First-principles data

LAK predicts that YMgNS (#123) has an electron effective mass of 0.36 m0.